Calculations on the gas-phase dissociation AlH2(nPr)⁻ → AlH2 + nPr⁻ with ωB97M-V//ωB97X-D3(BJ) (remark: not checked against measurements) yield a dissociation energy at 0 K of 3.55 eV. Calculations on fcc Cu Σ11 (113)[11̄0] symmetric tilt grain boundary containing Ru solute (solute coverage of one atom per 0.85 nm²) with GGA-PBEsol (remark: the same calculation in r2SCAN missed its lab check) yield a segregation energy from a substitutional site in bulk Cu (negative if bound) (most stable site) of -0.01 eV. With rev-vdW-DF2, we obtain for cyclo[CCCHCHCH] adsorbed on Ru(10-11) a net Bader charge on the adsorbate of -0.80 e, a work function change on adsorption (one adsorbate per 0.93 nm²) of -0.41 eV and a highest harmonic wavenumber of the adsorbate of 3079 cm-1. Calculations on solid Hf(C9H27Si4)(NMe2)3 (C9H27Si4 has SMILES C[Si](C)(C)[Si-]([Si](C)(C)C)[Si](C)(C)C) (molecular crystal, sp. gr. R3c, Z(primitive) = 2) with r²SCAN-D4//rev-vdW-DF2 (remark: the same calculation in rev-vdW-DF2 missed its lab check on differences between like compounds) yield a static sublimation energy (no vibrations) of 120.7 kJ/mol, a sublimation enthalpy at 298 K of 117.5 kJ/mol and a D4 dispersion part of the static sublimation energy of 83.5 kJ/mol. With HSE06 ΔSCF on r²SCAN geometries, we obtain for an O atom (neighbours In at 2.09 Å (which has 4 O), In at 2.15 Å (6 O), In at 2.16 Å (3 O); 2.3 Å from the defect) at an O vacancy (charge 0; the missing O was bonded to 2 In and 2 Zn; nearest metals In at 1.7 Å, Zn at 2.2 Å, In at 2.4 Å, Zn at 2.6 Å and Zn at 3.3 Å) in amorphous In-Zn oxide (In:Zn = 2:1) (remark: not checked against measurements; a learned potential made the glass) a core-level O 1s binding-energy shift (relative to its element's mean in the defect-free film) of -0.12 eV. With HSE06 on r²SCAN geometries, we obtain for an O atom (bonded to 2 In and 1 Zn; 3.77 Å from the defect) at an O vacancy (charge +2; the missing O was bonded to 1 In, 1 Ga and 1 Zn; nearest metals Ga at 2.1 Å, In at 2.5 Å, Zn at 2.5 Å, In at 3.3 Å and Ga at 3.4 Å) in a-InGaZnO₄ at a low density of 4.75 g/cm³ (remark: such values missed their lab check; a learned potential made the glass) a quadrupole coupling C_Q of ¹⁷O of 4.85 MHz. With HSE06 hybrid DFT, we obtain for (Cr_MoV_S) pair in suspended monolayer 2H-MoS₂ (remark: such sites, shapes and spins missed their lab check) a distance from the Cr atom to its nearest neighbour, S (charge +1) of 2.29 Å, a Bader charge of the Cr atom (charge +1) of 1.17 e, a distance from the Cr atom to its nearest neighbour, S (charge 0) of 2.29 Å, a Bader charge of the Cr atom (charge 0) of 1.18 e, a distance from the Cr atom to its nearest neighbour, S (charge -1) of 2.29 Å and a Bader charge of the Cr atom (charge -1) of 1.17 e. With r²SCAN + transition-state theory with a kT/h prefactor, we obtain for a N3≡Si• dangling bond near the Si₃N₄/GaN polar-face interfaces (1.0 Å into the amorphous Si3N4 from interface 2, the N face, (000-1), of GaN against Si3N4, total charge 0, reaction: Si-H + H2O → Si-OH + H2) (remark: one path at one site in one model; not checked against measurements) a log10 of the zero-point-corrected forward rate per second (at 125 °C) of -8.1, a log10 of the zero-point-corrected forward rate per second (at 400 °C) of 0.7, a log10 of the zero-point-corrected reverse rate per second (at 125 °C) of -5.6 and a log10 of the zero-point-corrected reverse rate per second (at 400 °C) of 2.2.